Calculated properties

r²SCAN+U shifted to the HSE06 gap predicts that Zn2CoWO6 (space group R3) has an onset of direct absorption at 1 per μm of 3.49 eV, a calculated onset above band gap of 0.15 eV, an onset of direct absorption at 10 per μm of 3.80 eV, a direct absorption at 589 nm of 0.00 per μm and an efficiency of an ideal solar cell 0.5 μm thick by direct absorption of 1.4 %.